At the PET-OMat-S (machine-learned potential) level, rhombohedral TiSnO3 in No. 148 shows a volume of 16 Å³ per atom. According to PBEsol+D3(BJ), orthorhombic Ge2Si in No. 44 (under an applied pressure of 4 GPa) has a calculated VBM–CBM gap of 0.4 eV. At the SCAN level, orthorhombic ZrHfGe2O8 in No. 38 shows an average electron effective mass of 0.29 m₀. At the PBEsol level, cubic InCa3 in No. 225 shows a formation energy per atom of -0.2 eV atom⁻¹.